Computed values

| Crystal | Space group | Theory | Result |
|---|---|---|---|
| BaSrCa₂Ni | P4/mmm, tetragonal | r2SCAN meta-GGA | real part of the dielectric function at 633 nm -5.9; imaginary part of the dielectric function at 633 nm 11 |
| Sc₄Ru₃Ag | R3̄m, rhombohedral | r2SCAN meta-GGA | ħω_p 4.54 eV; rms electron group velocity at EF 5.73 ×10⁵ m/s; interconnect figure of merit ρλ 14.6 ×10⁻¹⁶ Ω m²; minimum plasma frequency 4.52 eV; Drude plasma energy (maximum over directions) 4.56 eV; resistivity × MFP along the best axis 14.5 ×10⁻¹⁶ Ω m² |